PBE0-D3(BJ) gives gaseous Al(CH3CH(CH2)CH3)2Br a Al-Br distance (centre to ligand) of 2.281 Å, a Al-C distance (centre to ligand) of 1.953 Å, an intrinsic atomic orbital charge on the central Al of 1.00 e and a Bader charge on the central Al of 2.27 e.
HSE06 on r²SCAN+rVV10 geometries gives zb-ZnO:Ca with Ca on 8.33% of cation sites (no applied stress, one SQS realization with cell contents Zn44Ca4O48) (remark: this method missed its lab check) a theoretical band gap (counting any defect levels) of 2.6 eV.
optB88-vdW//rev-vdW-DF2 predicts that the Rh(PF3)2* fragmentation step giving Rh(PF3)* + PF3* on a RhAl(110) slab with an Al/Rh mixed termination (remark: the same calculation in rev-vdW-DF2 missed its lab check; an earlier saddle may be higher) has an activation barrier from the adsorbed reactant of 0.68 eV.
r²SCAN+rVV10 predicts that Hf(MeCp)2Me(OMe) adsorbed on bare TiN(100) (coverage 0.56 per nm², intact) (remark: this method missed its lab check) has an adsorption energy (negative if bound) of -1.41 eV.